Calculated properties

| Formula | Symmetry | Theory | Remark | Result |
|---|---|---|---|---|
| GeIr$_{2}$Se$_{5}$ | P2/m | r²SCAN+rVV10 shifted to the HSE06 gap | - | refractive index at 589 nm for light polarized along b 4.06; principal refractive index at 589 nm (axis inclined 4° to c) 4.12; refractive index nearly perpendicular to (100) at a wavelength of 589 nm 4.33 |
| Ni$_{5}$MgB$_{2}$ | Immm | r2SCAN | - | reflectance at a wavelength of 450 nm 48 %; reflectance at a wavelength of 550 nm 59 %; reflectance at a wavelength of 633 nm 65 %; reflectance at a wavelength of 650 nm 65 % |
| Mo$_{2}$NbTaB$_{4}$ | Amm2 | r2SCAN | - | mean atomic volume 10.8 Å3/atom |
| Ba$_{4}$CN$_{4}$ | Pnma | r2SCAN | - | calculated band gap E$_{g}$ 1.39 eV |
| Al$_{2}$NiSc | Cmcm | r2SCAN | - | absolute value of eQV_zz/h at the nickel nucleus 9.80 MHz; highest pure quadrupole resonance frequency of nickel 5.00 MHz; V$_{zz}$(Al) 1.75 ×10²¹ V/m²; asymmetry parameter of the electric field gradient at Al 0.13; absolute value of eQV_zz/h at the aluminum nucleus 6.19 MHz; highest pure quadrupole resonance frequency of aluminum 1.85 MHz |
| ZnTm$_{2}$BaO$_{5}$ | Pnma | HSE06 | 4f levels left out | calculated smallest direct band-gap energy E$_{g}$,dir 4.73 eV |
| TaRu3 | Pm-3m | r2SCAN | - | ε″ (interband, 0.5 eV) 105; ε″ (interband, 0.75 eV) 52; ε″ (interband, 1 eV) 51; ε″ (interband, 1.25 eV) 33; ε″ (interband, 1.5 eV) 22; ε″ (interband, 2 eV) 21 |
| AlCuPdMg$_{3}$Y$_{3}$ | P$\bar{6}$ | r2SCAN | - | plasma frequency 3.57 eV; v$_{F}$,rms 3.57 ×10⁵ m/s; product of electrical resistivity ρ and carrier mean free path λ 15.8 ×10⁻¹⁶ Ω m²; minimum plasma energy ħω_p 2.72 eV; max. plasma freq. 4.83 eV; product of bulk resistivity and mean free path (ρ$_{0λ}$) along the optimal axis 9.07 ×10⁻¹⁶ Ω m² |